crystal & symmetry & system & method & remark & Seebeck coefficient α for a doping density of 1e+18/cm³ at 300 K [uV/K] & Seebeck coefficient α for a doping density of 1e+19/cm³ at 300 K [uV/K] & Seebeck coefficient α for a doping density of 1e+20/cm³ at 300 K [uV/K] & Seebeck coefficient α for a doping density of 1e+21/cm³ at 300 K [uV/K] \\
\hline
Nb$_2$O$_5$ & C2 & holes & HSE06+SOC & - & 556 & 359 & 174 & 54 \\
Ca$_4$PtO$_6$ & R$\bar{3}$c & holes & HSE06+SOC & The holes are so heavy that they may hop rather than move in bands, which the calculation assumes & 778 & 579 & 380 & 177 \\